Within PBEsol ΔSCF on r2SCAN+rVV10 geometries, a C atom (in C5H5Ru; bonded to H, 2 C and Ru; one of 5 alike) of the adsorbed product of the step O-H* + RuCp2 → O-Ru(C5H5)* + CpH on hydroxylated (0001) surface of α-Al₂O₃ with a bridging OH density of 15.3 nm⁻² (coverage 0.73 per nm²) (remark: its lab check passed, but had no case like this; the product may have lower forms) is found to have a C 1s core ionization energy (relative to the vacuum level of the surface with no adsorbate, calibrated using one experimental peak) of 288.69 eV.

An isolated [100] nanowire with a diameter of 0.98 nm, made of tetragonal tantalum monophosphide (TaP) (space group I4₁md) (16 atoms per repeat, as Ta8P8) was studied in PBEsol on rescaled r2SCAN geometries (remark: this method missed its lab check on elements' work functions), where its work function equals 4.43 eV.

a parallel bilayer of WS2 in AbA BcB stacking (under a vertical pressure of 8 GPa, sites lettered from the bottom, anions in capitals) was studied in rev-vdW-DF2 (remark: not checked against measurements; sensitive to the choice of valence shells), where its spacing of the atomic planes bounding the van der Waals gap equals 2.559 Å.

Within r2SCAN+rVV10, the reaction O-H* + Si3H8 → O-SiH2(SiH3)* + SiH4 on a-SiO₂ with an OH site density of 4.1 sites/nm² (1.45 nm² cell) (remark: one patch of a glass that a learned potential made; the slab has a lower form) is found to have a H–Si separation at the saddle point for the bond that forms of 2.13 Å, a Si–O separation at the saddle point for the bond that forms of 1.84 Å, a d_TS(O–H) of the bond cleaved in the reaction of 1.04 Å, a Si-Si distance at the transition state, for a bond that the reaction breaks of 2.78 Å and a minimum possible magnitude of the transition state's imaginary frequency of 374 cm^-1.

Within r2SCAN+rVV10, a lone nickel (Ni) atom on free-standing pristine monolayer h-BN, lattice stretched 4% in both in-plane directions (where it lands) is found to have a net Bader charge of Ni of 0.20 e, a Ni magnetic moment (Hirshfeld) of 0.00 μ_B, a total magnetization of 0 μ_B, a shortest Ni–N interatomic distance of 1.82 Å and a shortest Ni–B interatomic distance of 2.27 Å.

Within HSE06 on r2SCAN geometries, an O atom (neighbours Ga at 1.85 Å (which has 4 O), Zn at 2.05 Å (5 O), Zn at 2.12 Å (5 O), In at 2.19 Å (5 O); 3.77 Å from the defect) at interstitial H (charge -1; as H on metal; nearest metals Zn at 1.6 Å, In at 1.9 Å, Zn at 2.6 Å, Ga at 3.0 Å and In at 3.3 Å) in a-InGaZnO₄ (remark: such values missed their lab check; a learned potential made the glass; usually not the lowest form at this charge) is found to have a ¹⁷O QCC (C_Q) of -1.60 MHz and an asymmetry η_Q of the quadrupole coupling tensor of 0.83.

polar orthorhombic ZrO₂ (space group 29) with cation-site Sc at 6.25% and compensating O vacancies on 1.56% of the O sublattice ((111) film at -2% biaxial strain, one quasi-random Zr30Sc2O63 cell, single domain, axis 1 the long one and 3 along the polarization as counted from fluorite) was studied in r²SCAN (remark: not checked against measurements), where its piezoelectric stress coefficient e33 equals -1.61 C/m², its piezoelectric stress coefficient e31 equals -1.03 C/m², its piezoelectric stress coefficient e32 equals -1.83 C/m², its piezoelectric stress coefficient e15 equals -0.14 C/m² and its piezoelectric stress coefficient e24 equals 0.76 C/m².

the third transition state in the aqueous cleavage of the Sc-O bond of Sc(OH)2(H2O)-OSc(OH)2(H2O) (a cluster model of Sc2O3) by HF (3 further explicit waters, etchant at 1 mol/L, a path on which the metal first binds the new group; at this point: Sc-O breaks) was studied in B3LYP-D4/C-PCM, where its internuclear distance of the scissile Sc–O bond to the leaving group equals 2.833 Å and its unsigned wavenumber of the imaginary mode equals 133 cm^-1.

Within transition-state theory on r2SCAN+rVV10, tricarbonyl(trimethylenemethane)ruthenium adsorbed on a full inhibitor layer of butanal (bound by butanal → C4H7O* + ½ H2; 5.9 per nm²), less one molecule per cell, on bare (110) face of molybdenum (1.54 nm² cell, gas at 10 Pa) (remark: not checked against measurements; with estimated vibrations) is found to have a log10 of the equilibrium fractional coverage by the intact molecule at 250 °C, ignoring reactions of -10.8.

the reaction Al(CH3CH(CH2)CH3)3Cl* → Al(CH3CH(CH2)CH3)3* + Cl* on Al/Ni-terminated NiAl(110) was studied in optB88-vdW//rev-vdW-DF2 (remark: the same calculation in rev-vdW-DF2 missed its lab check), where its forward barrier E_a,fwd, referenced to the adsorbed reactant equals 0.46 eV.

Within HSE, the Al_Si defect in zircon-type hafnium orthosilicate (charge +1, spin 1, about C2 symmetry, nucleus: O with 1 Si at 1.63 Å and 2 Hf at 2.13 to 2.27 Å, 2.79 Å from the atom with the most spin, mean of 2 alike) (remark: a lower, rearranged state exists) is found to have a ¹⁷O A_iso of -1.38 MHz, an anisotropic part b of the ¹⁷O hyperfine interaction (A∥ = a_iso + 2b) of -2.21 MHz, a ¹⁷O C_Q of -2.54 MHz, an asymmetry of the EFG tensor of 0.81, a net spin within the atom's Voronoi cell of 0.022 electrons and a p-projected spin magnetization within the atom's PAW sphere of 0.021 electrons.

the third intermediate in the aqueous cleavage of the Si-N bond of Si(NH2)3-NHSiH3 (a cluster model of silicon nitride) by HF (3 further explicit waters, etchant at 1 mol/L, associative path; at this point: adduct) was studied in ωB97M-V/SMD//B3LYP-D4, where its WBI of the Si–N bond to the leaving group equals 0.37, its central Si atomic charge (IAO) equals 1.77 e, its charge of the departing N atom in the intrinsic atomic orbital basis equals -0.95 e and its Si-F WBO (newly formed bond) equals 0.49.